## HfPd2Si2 in I4/mmm
DFT-PBEsol results
near-Fermi-level density of states (DOS, window half-width ≈ 0.2 eV): 0.497 states/eV per atom

## NbTaAl6 in C2/m
DFT-r2SCAN results
volumetric mass density: 5.761 g/cm³
mean nearest-neighbour distance: 2.709 Å
a: 9.363 Å
b: 3.835 Å
c: 7.669 Å
angle β between the conventional lattice vectors a and c: 114.2 °

## Cd2PbHgSTe3 in #6
DFT-HSE06 results
V/N: 35.5 Å^3/atom

## SrO2 in #63, +2.25% uniaxial strain along [001]
DFT-r2SCAN results
largest O–ligand distance in the first coordination shell: 1.495 Å
⟨ε_⊥⟩: -0.503 %

## rhombohedral Al4C3, -3% uniaxial strain along [1-100]
PBEsol on HSE06 bands + spin-orbit coupling results
electron mobility averaged over all directions at 300 K: 190.3 cm2/V·s
electron mobility parallel to the applied stress at 300 K: 119.3 cm2/V·s
average μ_e perpendicular to the stress direction at T = 300 K: 225.8 cm2/V·s
directionally averaged hole mobility at 300 K: 72.25 cm2/V·s
μ_h along the stress axis at 300 K: 161.7 cm2/V·s
mean hole mobility transverse to the applied stress at 300 K: 27.53 cm2/V·s

## Ca2HfZrSbP3 in #6, at 4 GPa
DFT (LDA) results
near-Fermi-level density of states (DOS, window half-width ≈ 0.2 eV): 0.194 states/eV per atom

## Ca2SrWO6 in #12
r²SCAN+D3(BJ) results
remark: without LO-TO splitting
highest-frequency Γ mode without LO–TO splitting: 817 cm⁻¹

## BeMg4S4Te in R3m
evGW0@r²SCAN results
computed E_g (direct): 2.830 eV

## HfSn2Se6 in #148
HSE06+D3(BJ) results
computed energy gap: 0.68 eV

## SrMn2Bi2 in P-3m1, on the lattice of CaMn2Bi2
DFT (LDA) results
near-Fermi-level density of states (DOS, window half-width ≈ 0.2 eV): 1.284 states/eV per atom
spin polarization P close to the Fermi level: -52.22 %
maximum spin magnetic moment on a single atom: 3.860 Bohr magnetons

## Cs2AlF5 in #123
DFT-HSE06 results
computed energy gap: 7.66 eV

## Pb2Sn2S3Se in #166, -4.5% uniaxial strain along [0001]
MACE-MPA-0 (machine-learned potential) results
V/N: 26.5 Å^3/atom

## Li2Zn2PSb in #160
DFT-PBEsol results
E_form: -0.40 eV/atom

## Cu2InAlO4 in #10
PET-OMAD-S (machine-learned potential) results
V/N: 11.7 Å^3/atom

## chalcopyrite CdSnAs2 in I-42d, -0.5% biaxial strain in the (100) plane
DFT-r2SCAN results
V/N: 28.2 Å^3/atom

## Mg3ZrPt4 in #229
PET-OMat-S (machine-learned potential) results
remark: without LO-TO splitting
highest-frequency Γ mode without LO–TO splitting: 282 cm⁻¹

## TaNbMo8 in #65, -1% biaxial strain in the (001) plane
DFT-r2SCAN results
near-Fermi-level density of states (DOS, window half-width ≈ 0.2 eV): 0.439 states/eV per atom
strain energy E_s: 4.164 meV atom⁻¹
mean in-plane stress (negative in compression): -4.205 GPa

## ZrPdAg in #129
DFT-r2SCAN results
phonon-limited basal-plane resistivity at 300 K: 20.42 μΩ cm
phonon-limited electrical resistivity ρ_c at 300 K: 28.89 μΩ cm
λ: 0.350
mean free path of electrons at 300 K: 10.72 nm

## Al5N2As3 in #160, on the lattice of Ga5N2As3
DFT-HSE06 results
computed energy gap: 0.00 eV

## AlIn3P4 in #215, -1% uniaxial strain along [111]
PET-MAD-S 1.6 (machine-learned potential) results
strain energy E_s: 0.828 meV atom⁻¹
uniaxial stress (+ tensile, − compressive): -1.105 GPa

## BaAl2AuZn in I4mm
HISS results
computed energy gap: 0.00 eV

## Ba2PdCuAl6 in #166
DFT-HSE06 results
V/N: 22.8 Å^3/atom

## BaTaNbF6 in #149
MS2 results
remark: doubtful: it includes the strain energy of another functional's geometry
mixing energy relative to BaTa2F6 and BaNb2F6 in the P-31m structure: -2.421 meV atom⁻¹

## Y3PdNiCuAl3 in P-6
DFT-r2SCAN results
electrical resistivity at 300 K: 33.2 μΩ cm

## TaMo2 in P4/nmm
DFT-HSE06 results
remark: doubtful: it includes the strain energy of another functional's geometry
E_form: -0.12 eV/atom

## TiCuZnAl in Pmmm
DFT-HSE06 results
remark: doubtful: it relaxed to a cell whose proportions differ from the given one's by over 8%
V/N: 14.5 Å^3/atom

## Rb2ZnGeTe4 in #121
PET-OMAD-S (machine-learned potential) results
V/N: 32.8 Å^3/atom

## Y2Sc2AlN5 in #160, +1% uniaxial strain along [1-100]
PET-OMAD-S+D3(BJ) (machine-learned potential) results
remark: without LO-TO splitting
highest-frequency Γ mode without LO–TO splitting: 660 cm⁻¹

## In3GaAl2N6 in #156
GW (G0W0@PBEsol) results
computed E_g (direct): 1.416 eV

## MgZnS2 in #33, +1% biaxial strain in the (001) plane
HISS results
computed energy gap: 4.46 eV

## Bi2O2Se in I4/mmm, +1.5% uniaxial strain along [001], other dimensions held
DFT-HSE06 results
computed energy gap: 1.17 eV

## TeSe2 in C2
r²SCAN+rVV10 results
remark: doubtful: it relaxed to a cell whose proportions differ from the given one's by over 8%
computed energy gap: 0.74 eV